DFT results

1. adsorbed F on the (2×1)-reconstructed Si(100) surface with each dimer atom capped by one H, surface coverage 0.85 /nm²: r²SCAN+rVV10 (remark: a bond of the surface opens) adsorption-induced vacuum level shift 0.07 eV, absolute Hirshfeld spin moment of the adsorbate 0.01 Bohr magnetons
2. amorphous InGaZnO4 (cooled at 3 K/ps), O atom (neighbours Ga at 1.84 Å (which has 4 O), Zn at 1.94 Å (4 O), In at 2.14 Å (6 O); 3.08 Å from the defect) at an O vacancy (charge +2; the missing O was bonded to 1 Ga and 2 Zn; nearest metals Ga at 2.0 Å, Zn at 2.1 Å, Zn at 2.7 Å, Ga at 3.1 Å and Ga at 3.1 Å): HSE06 on r²SCAN geometries (remark: such values missed their lab check; a learned potential made the glass; the structure isn't a minimum in HSE06; includes a lasting rearrangement of the glass) nuclear quadrupole coupling constant C_Q of ¹⁷O 4.59 MHz, asymmetry η_Q of the quadrupole coupling tensor 0.35